- Mg2BaSi2 [I4/mmm, #139]: DFT-r2SCAN C11 115 GPa, C12 20.6 GPa, C13 29.9 GPa, C33 89.0 GPa, C44 55.5 GPa, C66 40.5 GPa
- CoDy2Si2 [C2/m, #12]: DFT-r2SCAN C44 78.4 GPa, C55 62.0 GPa, C66 82.3 GPa, C15 -11.7 GPa, C25 2.7 GPa, C35 0.0 GPa
- In2Nb3ScC2 [P3m1, #156]: DFT-r2SCAN C11 288 GPa, C12 74.4 GPa, C13 83.0 GPa, C33 269 GPa, C44 95.4 GPa, C14 1.6 GPa
- RhRu2LaB2 [Cmmm, #65]: DFT-r2SCAN C44 71.5 GPa, C55 108 GPa, C66 122 GPa
- AuYbSi [Imm2, #44]: DFT-r2SCAN C11 190 GPa, C12 55.1 GPa, C13 69.6 GPa, C22 123 GPa, C23 67.7 GPa, C33 171 GPa
- BiBa4I5 [Immm, #71]: r²SCAN+rVV10 C44 4.5 GPa, C55 8.6 GPa, C66 17.0 GPa
- AuSrBaAs [F-43m, #216]: r²SCAN+rVV10 C11 93.2 GPa, C12 20.8 GPa, C44 19.7 GPa
- CuYOSe [P4/nmm, #129]: DFT-r2SCAN C11 191 GPa, C12 52.2 GPa, C13 58.9 GPa, C33 116 GPa, C44 26.3 GPa, C66 49.2 GPa
- Yb2MgSi2 [P4/mbm]: DFT-r2SCAN C11 112 GPa, C12 30.0 GPa, C13 43.3 GPa, C33 103 GPa, C44 67.4 GPa, C66 68.5 GPa
- TiCrAgS4 [Cm, #8]: DFT-r2SCAN C44 40.7 GPa, C55 28.6 GPa, C66 8.5 GPa, C15 2.4 GPa, C25 1.2 GPa, C35 -18.5 GPa
- Ga8Pt2Rh [C2/m, #12]: DFT-r2SCAN C44 60.3 GPa, C55 61.7 GPa, C66 56.2 GPa, C15 -0.3 GPa, C25 4.5 GPa, C35 5.6 GPa
- CuFe2Ti3 [P4/mmm, #123]: DFT-r2SCAN C11 206 GPa, C12 71.9 GPa, C13 93.3 GPa, C33 212 GPa, C44 59.9 GPa, C66 61.5 GPa
- Pd3BaSi2 [C2/m, #12]: DFT-r2SCAN C11 120 GPa, C12 92.7 GPa, C13 85.4 GPa, C22 135 GPa, C23 63.4 GPa, C33 138 GPa
- Pb4CuS2O14H6 [P-1, #2]: DFT-r2SCAN C45 0.8 GPa, C46 -3.1 GPa, C56 -5.3 GPa
- rhombohedral Sn2K2O3 [R-3m, #166]: DFT-r2SCAN C11 92.4 GPa, C12 24.7 GPa, C13 5.9 GPa, C33 54.0 GPa, C44 15.3 GPa, C14 -0.1 GPa
- CoNiAgF6 [C2/c, #15]: r²SCAN+U C46 -6.2 GPa